Calculated properties

Zn11Sr3 (Immm) / MS-PBEl / average DOS within approximately ±0.4 eV of the Fermi level: 0.389 states/eV per atom
CsCl-type PdYb / GGA-PBEsol (remark: doubtful: the average over energy may be far from the value at the Fermi level itself, and can even change the other way) / average DOS within approximately ±0.4 eV of the Fermi level: 8.448 states/eV per atom
ordered SnS1.5Te0.5 (Pm), Bi-on-Sn substitution (site 2 of 4), 1 in 8 / r²SCAN+D3(BJ) / average DOS within approximately ±0.4 eV of the Fermi level: 0.192 states/eV per atom
Zr4Hf2CN5 (Pmmm), S-on-N substitution (site 1 of 3), 1 in 20 / r²SCAN / average DOS within approximately ±0.4 eV of the Fermi level: 0.311 states/eV per atom